DFT results

formula & space group & functional & remark & enthalpy of formation [eV per atom] & measured \\
\hline
SrLi$_{2}$SiTe$_{4}$ & #113 & r2SCAN meta-GGA & - & -0.7 & - \\
SrMg$_{2}$Zn$_{2}$ & #139 & HSE06 hybrid DFT & - & -0.2 & - \\
SrAg2Te2 & P-3m1 & MACE-MPA-0 (machine-learned potential) & - & -0.8 & - \\
ordered Cd$_{0.6}$Hg$_{0.4}$Se & #44 & SevenNet-0+D3(BJ) (machine-learned potential) & - & -0.4 & - \\
Li3YAs2 & P-3m1 & SevenNet-l3i5 (machine-learned potential) & - & -1.0 & - \\
MnCo & R-3m & RPA@PBEsol & not the ground state; doubtful: it includes the strain energy of another functional's geometry & 0.2 & - \\
GeSi$_{2}$C$_{3}$ & #156 & PET-MAD-S 1.6 (machine-learned potential) & doubtful: it includes the strain energy of another functional's geometry & 0.6 & - \\
Ru7Ni & Pmmm & MACE-MPA-0 (machine-learned potential) & - & 0.1 & - \\
TaPd$_{7}$ & #225 & DFT-LDA & doubtful: it includes the strain energy of another functional's geometry & -0.3 & - \\
FeCo$_{2}$Ni$_{5}$ & #65 & SevenNet-0 (machine-learned potential) & - & 0.0 & - \\
In$_{3}$Y$_{4}$Fe$_{2}$ & #10 & MACE-MPA-0 (machine-learned potential) & - & -0.3 & - \\
SrPtO$_{3}$ & #63 & MACE-MPA-0+D3(BJ) (machine-learned potential) & - & -1.7 & - \\
BaPdMnGa & #160 & r2SCAN meta-GGA & - & -0.5 & - \\
IrCo4Ni3 & P3m1 & r2SCAN+rVV10 & - & 0.1 & - \\
PdNi2Cu2In & P3m1 & HSE06 hybrid DFT & doubtful: it includes the strain energy of another functional's geometry & -0.1 & - \\
In$_{3}$Al$_{2}$BSb$_{6}$ & #156 & MACE-MPA-0 (machine-learned potential) & - & 0.1 & - \\
CdTiO$_{3}$ & #26 & DFT (PBEsol) & - & -2.3 & CdTiO3 (α): formation enthalpy -294.42 kcal/mol (298 K) \\
CoAg6Cu5 & Immm & r2SCAN meta-GGA & - & 0.2 & - \\
PtCo$_{4}$Ni$_{3}$ & #156 & DFT-LDA & doubtful: it includes the strain energy of another functional's geometry & 0.1 & - \\
C$_{16}$H$_{4}$F$_{6}$P$_{2}$Se$_{2}$ & #2 & rVV10 & - & -0.3 & - \\
In$_{2}$GaBAs$_{4}$ & #121 & PET-OMAD-S (machine-learned potential) & - & -0.1 & - \\
TiMo$_{2}$S$_{2}$Se$_{4}$ & #156 & vdW-DF3-opt1 & - & -0.9 & - \\
Ba$_{3}$Mg$_{2}$Cu$_{2}$Bi$_{4}$ & #164 & r2SCAN meta-GGA & - & -0.7 & - \\
LaZnGa & P63/mmc & HSE06 hybrid DFT & - & -0.6 & - \\